## 1T-PdTe₂, iron at the palladium position, 1 in 9
SevenNet-l3i5 (machine-learned potential) results
substitutional energy: 0.61 eV

## Al₄NiCo₂Ru (P4/mmm), palladium at the ruthenium position, 1 in 4
r2SCAN results
substitutional energy: -0.15 eV

## GeS2O8 (C2/m), Cl substituting for O (site 3 of 3), 1 in 24
BLYP+D3 results
remark: doubtful: it includes the strain energy of another functional's geometry
substitutional energy: 1.82 eV

## chalcopyrite CdGeAs2 (I-42d), Sr substituting for Cd, 1 in 8
HSE06 results
remark: doubtful: it includes the strain energy of another functional's geometry
substitutional energy: -0.47 eV

## NbTa₇C₄ (P3m1), nitrogen at the carbon position (site 4 of 4), 1 in 16
LDA results
remark: doubtful: it includes the strain energy of another functional's geometry
substitutional energy: -1.57 eV

## Sr4GaSi3 (Pmm2), As substituting for Si (site 1 of 3), 1 in 12
SG4 results
remark: doubtful: it includes the strain energy of another functional's geometry
substitutional energy: -0.64 eV

## WO₃ (Pm3̄m), gold at the tungsten position, 1 in 8
LDA results
remark: doubtful: it includes the strain energy of another functional's geometry
substitutional energy: 11.63 eV

## Ca₃SiO (Imma), tellurium at the silicon position, 1 in 6
HSE06 results
substitutional energy: -0.21 eV

## delafossite InAgO₂, cadmium at the indium position, 1 in 7
N12 results
remark: doubtful
substitutional energy: 2.48 eV

## Y2Pt3PdGa4 (C222), Al substituting for Ga (site 2 of 3), 1 in 12
PET-OMAD-S (machine-learned potential) results
substitutional energy: -0.42 eV

## Cu₃K₂RbAs₂ (R3̄m), phosphorus at the arsenic position, 1 in 8
r²SCAN+D3(BJ)-ATM results
substitutional energy: -0.09 eV

## Ta₂PtS₆ (C2/m), bromine at the sulfur position (site 2 of 3), 1 in 18
BEEF-vdW results
remark: doubtful: it includes the strain energy of another functional's geometry
substitutional energy: 0.48 eV

## Sn₄AuPd (P4/mmm), antimony at the tin position, 1 in 16
r²SCAN+D3(BJ) results
substitutional energy: 0.29 eV

## TiSi₂ (P3₂12), bismuth at the silicon position, 1 in 18
HSE06 results
substitutional energy: 2.08 eV

## AlWO₄ (C2/m), lead at the aluminum position, 1 in 6
HSE06 results
substitutional energy: 7.91 eV

## cinnabar-type HgSe (P3₂21), silicon at the selenium position, 1 in 12
r²SCAN+D3(BJ) results
substitutional energy: 2.44 eV